At the r²SCAN level, an O atom (bonded to 1 Ga and 2 Zn; 2.00 Å from the defect) at interstitial H (charge +1; as a hydroxyl; nearest metals Ga at 2.5 Å, Ga at 2.6 Å, In at 2.6 Å, Ga at 2.9 Å and Zn at 3.1 Å) in amorphous InGaZnO4 (remark: such values missed their lab check; a learned potential made the glass) shows a ¹⁷O C_Q of 4.25 MHz and an EFG asymmetry parameter η of 0.45.